DFT results

chalcopyrite copper gallium ditelluride, Zn at the Ga position, 1 in every 8 substituted by r2SCAN -> substitutional energy 0.03 eV
Ca2AlSi in Amm2, (010) surface, 11.1 Å film by HSE06 (remark: doubtful: the smearing may have much effect on the result) -> work function 3.35 eV
zirconium niobium sulfide Zr3NbS8 in R-3m, neutral S interstitial, 24 atoms/cell by HSE06 -> density of electronic states g(E) within roughly 0.4 eV on either side of the Fermi level 0.291 states/eV per atom
SrPd2P4, (100) film, about 10 Å thick (on the ordered crystal's own axes), with As for the outermost P by PBEsol -> density of electronic states g(E) within roughly 0.2 eV on either side of the Fermi level 0.187 states/eV per atom
Cu3AsS4 in P-43m, Cd at the Cu position, 1 in every 12 substituted by PBEsol -> density of electronic states g(E) within roughly 0.4 eV on either side of the Fermi level 0.362 states/eV per atom
Zn2SeTe in Cm, Br substituting for Te (site 2 of 3), 1 in 9 by HSE06 (remark: doubtful: it includes the strain energy of another functional's geometry) -> substitutional energy 1.30 eV
Mn2Ag2AsS6 in C2/m, (110) face, 10.1 Å thin film by HSE06 (remark: not the ground state) -> density of electronic states g(E) within roughly 0.2 eV on either side of the Fermi level 0.144 states/eV per atom, spin polarization near EF 99.99 %, largest atomic spin magnetic moment 3.862 μ_B
4H-ZnS in P63mc, Br substituting for S (site 1 of 2), 1 in 16 by r2SCAN (remark: doubtful: the cell may not be fully relaxed) -> ⟨dNN⟩ (dopant site, 4-fold coordination) 2.665 angstrom
Zn2OS in I-42d, (110) face, 3.5 Å thin film by HSE06 -> surface energy per unit area 0.38 J m-2
AlNbO4 in I41md, Ge substituting for Al, 1 in 6 by r2SCAN+rVV10 (remark: doubtful: it includes the strain energy of another functional's geometry) -> substitutional energy 4.78 eV
strontium nickel germanide SrNi2Ge in P63/mmc, Ag at the Ni position, 1 in every 16 substituted by MACE-MPA-0 (machine-learned potential) -> substitutional energy 0.58 eV
Nb5In2 intermetallic in C2/m, (100) face, 14.9 Å thin film by r2SCAN -> density of electronic states g(E) within roughly 0.2 eV on either side of the Fermi level 0.765 states/eV per atom
Nb6CP2 in C2/m, neutral Nb vacancy (15-fold site), 27-atom cell by PBEsol -> density of electronic states g(E) within roughly 0.4 eV on either side of the Fermi level 0.450 states/eV per atom
ScZr3Zn8 intermetallic in P3m1 by LDA -> density of electronic states g(E) within roughly 0.4 eV on either side of the Fermi level 0.946 states/eV per atom
Ta8Mo intermetallic in I4/mmm, neutral interstitial H atom, 27-atom cell, μi = μi(pure element) by rev-vdW-DF2 (remark: doubtful: it includes the strain energy of another functional's geometry) -> E_form -0.39 eV
Ag2CdGeSeTe3 in Cm, (010) face, 13.3 Å thin film by PBEsol -> IP 5.13 eV